Relaxed structures from a DFT study of Au on Ga's site in GaP (F-43m)

They can include metastable forms, forms that only their symmetry keeps from distorting, and reference structures, such as a clean host or a free molecule. Many lattices were held, and may come from another functional. Learned potentials proposed many of the starting structures, and made any amorphous part.

A supercell with the defect (1 Au, 107 Ga and 108 P atoms, charge +1, net moment 1 μB), relaxed in HSE06:
216
Lattice="0 0 16.3558 0 16.3559 0 -16.3559 0 0" pbc="T T T"
Ga -5.436 0.001 -0.001
Ga -8.175 2.719 0
Ga -13.624 8.177 0.002
Ga -2.729 8.177 0
Ga -16.35 10.889 0.006
Ga -10.904 10.906 0.006
Ga -13.651 13.617 0.021
Ga -8.176 13.634 0.002
Ga -10.914 16.351 0.005
P -4.049 1.356 1.346
P -15.026 1.364 1.409
P -9.544 1.358 1.36
P -12.29 4.072 1.362
P -6.805 4.078 1.359
P -1.363 4.101 1.36
P -14.991 6.818 1.363
P -9.54 6.803 1.362
P -4.093 6.815 1.361
P -12.256 9.532 1.365
P -6.813 9.546 1.363
P -1.363 9.534 1.366
P -14.985 12.235 1.382
P -9.541 12.272 1.364
P -4.068 12.276 1.369
P -12.283 14.99 1.366
P -6.806 14.997 1.359
P -1.273 14.904 1.45
Ga -2.681 0.007 2.717
Ga -10.912 2.716 2.72
Ga -5.431 2.716 2.715
Ga -8.173 5.44 2.721
Ga -13.632 5.455 2.725
Ga -2.732 5.459 2.727
Ga -16.353 8.176 2.731
Ga -10.894 8.171 2.727
Ga -5.456 8.176 2.724
Ga -13.613 10.882 2.74
Ga -8.177 10.908 2.725
Ga -2.722 10.893 2.731
Ga -10.909 13.628 2.728
Ga -5.446 13.635 2.721
Ga -13.651 16.335 2.738
Ga -8.176 16.354 2.722
Ga -0.027 2.754 2.75
Ga -16.321 13.548 2.808
P -12.275 1.358 4.088
P -6.806 1.36 4.078
P -1.356 1.364 4.107
P -14.987 4.098 4.1
P -9.544 4.08 4.081
P -4.086 4.086 4.087
P -12.261 6.81 4.088
P -6.818 6.81 4.086
P -1.364 6.816 4.09
P -14.988 9.53 4.097
P -9.536 9.539 4.089
P -4.095 9.537 4.089
P -1.37 12.222 4.134
P -12.262 12.261 4.095
P -6.81 12.27 4.086
P -14.985 14.974 4.121
P -9.541 14.992 4.084
P -4.067 14.987 4.079
Ga -5.443 0.005 5.443
Ga -8.175 2.722 5.442
Ga -10.899 5.447 5.449
Ga -5.455 5.45 5.448
Ga -8.178 13.631 5.448
Ga -10.904 16.35 5.45
Ga -13.629 2.722 5.456
Ga -2.732 2.73 5.461
Ga -0.008 5.458 5.46
Ga -13.623 8.171 5.455
Ga -8.176 8.176 5.451
Ga -2.729 8.177 5.453
Ga -16.345 10.878 5.478
Ga -10.897 10.901 5.456
Ga -5.453 10.905 5.451
Ga -13.613 13.616 5.474
Ga -2.722 13.625 5.462
Ga -16.35 16.349 5.467
P -14.989 1.362 6.821
P -9.54 1.361 6.808
P -4.092 1.362 6.817
P -12.263 4.087 6.813
P -6.82 4.087 6.809
P -1.364 4.09 6.818
P -14.989 6.814 6.817
P -9.541 6.813 6.813
P -4.094 6.814 6.811
P -12.263 9.539 6.817
P -6.816 9.541 6.815
P -1.368 9.532 6.824
P -14.988 12.259 6.825
P -9.536 12.267 6.817
P -4.095 12.267 6.819
P -12.257 14.991 6.824
P -6.812 14.993 6.809
P -1.363 14.99 6.822
Ga -8.18 0.004 8.176
Ga -2.729 0 8.179
Ga -10.898 2.725 8.175
Ga -5.461 2.727 8.175
Ga 0.001 2.728 8.178
Ga -13.625 5.45 8.176
Ga -8.178 5.452 8.176
Ga -2.732 5.455 8.174
Ga -10.901 8.177 8.179
Ga -5.454 8.179 8.177
Ga -0.001 8.179 8.177
Ga -13.623 10.901 8.185
Ga -8.176 10.905 8.18
Ga -2.729 10.904 8.179
Ga -16.353 13.625 8.18
Ga -10.895 13.629 8.185
Ga -5.456 13.632 8.18
Ga -13.624 16.354 8.179
P -12.263 1.363 9.54
P -6.821 1.363 9.54
P -1.366 1.366 9.536
P -14.992 4.093 9.537
P -9.541 4.088 9.54
P -4.099 4.094 9.532
P -12.265 6.814 9.541
P -6.819 6.817 9.539
P -1.37 6.829 9.527
P -14.989 9.539 9.542
P -9.541 9.542 9.542
P -4.094 9.545 9.541
P -12.262 12.268 9.546
P -6.818 12.27 9.546
P -1.364 12.266 9.54
P -14.991 14.993 9.538
P -4.093 14.995 9.54
P -9.541 14.994 9.553
Ga -10.911 0.007 10.915
Ga -5.456 0.003 10.901
Ga -0.001 0.002 10.891
Ga -13.624 2.732 10.894
Ga -8.183 2.726 10.906
Ga -2.733 2.735 10.889
Ga -16.353 5.48 10.876
Ga -10.902 5.453 10.903
Ga -5.458 5.454 10.902
Ga -13.625 8.18 10.905
Ga -8.178 8.18 10.904
Ga -2.732 8.181 10.9
Ga -10.899 10.907 10.909
Ga -5.455 10.908 10.906
Ga -0.008 10.897 10.898
Ga -13.632 13.632 10.901
Ga -8.173 13.635 10.916
Ga -2.732 13.629 10.898
P -1.38 4.14 12.216
P -15.004 1.376 12.254
P -9.544 1.361 12.276
P -4.091 1.373 12.255
P -12.268 4.088 12.268
P -6.819 4.089 12.267
P -14.992 6.819 12.263
P -9.541 6.815 12.268
P -4.099 6.824 12.262
P -12.263 9.543 12.269
P -6.82 9.547 12.269
P -1.364 9.538 12.266
P -14.987 12.256 12.258
P -9.545 12.275 12.275
P -4.086 12.269 12.27
P -12.29 14.994 12.285
P -6.806 14.997 12.278
P -1.363 14.996 12.256
Ga -13.675 0.02 13.641
Ga -8.175 0 13.637
Ga -2.708 0.023 13.61
Ga -10.914 2.723 13.633
Ga -5.451 2.729 13.627
Ga -0.005 2.806 13.551
Ga -8.183 5.449 13.63
Ga -13.624 5.462 13.623
Ga -2.733 5.467 13.62
Ga -10.898 8.181 13.631
Ga -5.461 8.181 13.628
Ga 0.001 8.178 13.628
Ga -13.63 10.9 13.634
Ga -8.175 10.914 13.634
Ga -2.732 10.895 13.625
Ga -10.912 13.636 13.64
Ga -5.431 13.641 13.639
Ga -0.027 13.605 13.602
P -1.334 1.454 14.902
P -12.288 1.355 15.001
P -6.806 1.361 14.995
P -15.004 4.103 14.98
P -9.544 4.08 14.995
P -4.091 4.101 14.983
P -12.263 6.816 14.993
P -6.821 6.816 14.992
P -1.366 6.82 14.989
P -14.989 9.535 14.994
P -9.54 9.548 14.995
P -4.092 9.539 14.994
P -1.356 12.248 14.992
P -12.275 12.268 14.998
P -6.806 12.278 14.996
P -15.027 14.946 14.992
P -9.544 14.996 14.998
P -4.049 15.01 15
Au -0.119 0.02 16.335
Ga -13.674 2.716 16.337
Ga -2.708 2.746 16.334
Ga -10.911 5.441 16.349
Ga -2.682 13.638 16.349
Ga -5.456 5.455 16.353
Ga -0.001 5.465 16.353
Ga -8.18 8.179 16.352
Ga -5.444 10.912 16.351
